DFT results

interstitial H in amorphous In-Ga-Zn oxide (In:Ga:Zn = 4:1:1), 174-atom sample no. 1; DD-PBE0 + transition-state theory with r2SCAN prefactors (remark: a learned potential made the glass; the activation energy is too high, to judge by measurements); log10 of the diffusivity's Arrhenius prefactor in cm²/s (charge +1, 100 to 400 °C) -0.9
bare AlN(10-10), surface Al atom (bonded to 3 N, and to Cl of the adsorbate; level with the adsorbate-free surface's top heavy atom; Al-N 1.84 to 1.95 Å, Al-adsorbate Cl 2.20 Å; one of 2 alike) beside intact adsorbed TaCl5, coverage 1.08 per nm²; r2SCAN ΔSCF on r2SCAN+rVV10 geometries (remark: its lab check passed, but had no case like this; partly dissociated, with a bond stretched by over 18%; its calibration, in a metal, may not carry over; at best metastable, as a reacted form is lower); core-level Al 2p3/2 binding energy (from the vacuum level of the adsorbate-free surface, calibrated to one measured line) 78.69 eV
a-SiO2-coated a-InGaZnO4 (model structure 2), O atom (bonded to 2 Si at 1.61 to 1.65 Å with an angle of 142°; 2.7 Å from the defect's centre; 1.0 Å into the amorphous SiO2 from the interface) at an O vacancy with added N (charge 0; spin moment 1 μB; 1.8 Å into the amorphous SiO2 from the interface) in a stack; r2SCAN ΔSCF on HSE06 geometries (remark: atoms' shifts narrowly missed their lab check; one small model of the interface; the mean of any spin-split line; includes this model's interface dipole); core-level O 1s binding-energy shift (relative to the mean line inside the amorphous InGaZnO4 without the defect) 1.34 eV
Al7BN8 (Cm), Li substitutional on B, an ordered alloy; DFT-HSE06; distance from the Li atom to its nearest neighbour, N (charge -2) 2.04 Å; displacement of the Li atom from the lattice site (charge -2) 0.07 Å